Compound & Case & Functional & Remark & ⁷¹Ga QCC (C_Q) [MHz] & Electric field gradient asymmetry parameter \\
\hline
InGaZnO$_{4}$ (amorphous) & Ga atom (bonded to 4 O; 3.92 Å from the defect) at interstitial H (charge -1; as a hydroxyl; nearest metals Zn at 2.3 Å, Ga at 2.5 Å, Zn at 2.8 Å, Ga at 2.9 Å and Ga at 3.2 Å) & DFT-r2SCAN & such values missed their lab check; a learned potential made the glass; it may ionize in a larger cell; metals trap two of the electrons, and in HSE06 such forms are almost never as stable as charge +1; includes a lasting rearrangement of the glass & 20.1 & 0.59 \\